Simulation summary

compound	case	theory	remark	result
(101) surface of α-cristobalite SiO2 with 4.9 Q³ silanols per nm²	reaction Ge-O-H* + SiMe3(NMe2) → Ge-O-SiMe3* + HNMe2 (next cycle's ligand exchange; following O-H* + GeCl4 → O-GeCl3* + HCl and then O-GeCl3* + H2O → O-GeCl2(OH)* + HCl and then O-GeCl2(OH)* + H2O → O-GeCl(OH)2* + HCl and then O-GeCl(OH)2* + H2O → O-Ge(OH)3* + HCl; the grafted Ge is bonded to one O of the surface), A_cell = 1.63 nm²	r2SCAN+rVV10	-	highest occupied level of the slab (before the step, relative to vacuum) -8.07 eV; lowest unoccupied level of the slab (before the step, relative to vacuum) -1.61 eV; change in the cell's outward dipole (at the transition state, from the surface before the step) 0.19 e Å
hydroxylated α-Al2O3(0001) (15.3 bridging OH nm⁻²)	reaction O-H* + NbF5 → O-NbF4* + HF (first ligand exchange), A_cell = 1.37 nm²	r2SCAN+rVV10	-	highest occupied level of the slab (before the step, relative to vacuum) -5.57 eV; lowest unoccupied level of the slab (before the step, relative to vacuum) -0.59 eV; change in the cell's outward dipole (at the transition state, from the surface before the step) -1.19 e Å
bare AlN(10-10)	etch step *Al + *NH2 + HBr(g) → *Al-Br + NH3(g) (HBr turning NH2 into NH3; once the site has reacted with 2 HBr), 0.93 nm² cell	r2SCAN+rVV10	-	highest occupied level of the slab (before the step, relative to vacuum) -6.79 eV; lowest unoccupied level of the slab (before the step, relative to vacuum) -3.58 eV; highest occupied level of the slab (after the step, with any gaseous product gone, relative to vacuum) -6.30 eV; lowest unoccupied level of the slab (after the step, with any gaseous product gone, relative to vacuum) -3.42 eV
β-Si3N4(0001) surface with 6.0 NH2/nm² and 6.0 NH/nm²	reaction N-SiH2(NEt2)* + N2H4 → N-SiH2(NHNH2)* + HNEt2 (co-reactant's ligand exchange; following N-H* + SiH2(NEt2)2 → N-SiH2(NEt2)* + HNEt2; the grafted Si is bonded to one NH of the surface), A_cell = 1.50 nm²	r2SCAN+rVV10	-	highest occupied level of the slab (after the step, with any gaseous product gone, relative to vacuum) -4.55 eV; lowest unoccupied level of the slab (after the step, with any gaseous product gone, relative to vacuum) -0.69 eV; change in the cell's outward dipole (after the step, with any gaseous product gone, from the surface before the step) -0.16 e Å
monolayer MoS2, with one top S in 16 missing	etch step CF3I(g) → I and CF3, at the surface (CF3I breaking its C-I bond), 1.40 nm² cell	r2SCAN+rVV10	its k-points omit Γ, so the gap may be too wide	highest occupied level of the slab (before the step, relative to vacuum) -6.06 eV; lowest unoccupied level of the slab (before the step, relative to vacuum) -4.84 eV
hydroxylated monoclinic HfO2(001), with 7.6 bridging OH per nm²	reaction O-H* + O-BCl2* → (O)2BCl* + HCl (later ligand exchange; following O-H* + BCl3 → O-BCl2* + HCl; the grafted B is bonded to two O of the surface), 1.06 nm² cell	r2SCAN+rVV10	-	highest occupied level of the slab (after the step, with any gaseous product gone, relative to vacuum) -7.13 eV; lowest unoccupied level of the slab (after the step, with any gaseous product gone, relative to vacuum) -2.44 eV; change in the cell's outward dipole (after the step, with any gaseous product gone, from the surface before the step) 0.35 e Å
amorphous Ta2O5 surface with a coverage of 4.7 OH/nm²	etch step *Ta + *OH + HF(g) → *Ta-F + H2O(g) (HF turning OH into H2O), Ta site with six starting O neighbours at 1.90, 1.90, 1.90, 2.04, 2.09, 2.10 Å, cell area 1.27 nm²	r2SCAN+rVV10	one patch of a glass that a learned potential made; the surface is metastable, as it has a lower form	highest occupied level of the slab (before the step, relative to vacuum) -6.64 eV; lowest unoccupied level of the slab (before the step, relative to vacuum) -2.91 eV; highest occupied level of the slab (after the step, with any gaseous product gone, relative to vacuum) -6.95 eV; lowest unoccupied level of the slab (after the step, with any gaseous product gone, relative to vacuum) -3.27 eV
bare Si0.5Ge0.5(100), with buckled dimers (p(2×2))	etch step F2(g) → F (on 1 Ge) + F (on 1 Si) (F2 breaking its F-F bond), 1.22 nm² cell	r2SCAN+rVV10	its k-points omit Γ, so the gap may be too wide; one random arrangement of the alloy	highest occupied level of the slab (before the step, relative to vacuum) -5.29 eV; lowest unoccupied level of the slab (before the step, relative to vacuum) -4.72 eV